pre-reaction complex of the gas-phase protolysis NbCl5 + CH3CH(CH3)OH → Nb(CH3CH(CH3)O)Cl4 + HCl, calculated as a singlet | PW6B95-D3(BJ)//ωB97X-D3(BJ) (remark: not checked against measurements) | enthalpy at 298 K relative to the separated reactants -84.9 kJ/mol